DFT results

When HfNbW2O8 in Pmmm is calculated with DFT (PBEsol) (remark: doubtful: the cell and its end members may not have kept one structure), the energy of mixing from HfNb3O8 and HfW3O8 in the Pmmm structure is 15.15 meV/atom.